Compound	Space group	Theory	Elastic-constant Debye temperature TD [K]
LiLa2AuO2Te2	P-4m2	GGA-PBEsol	248.2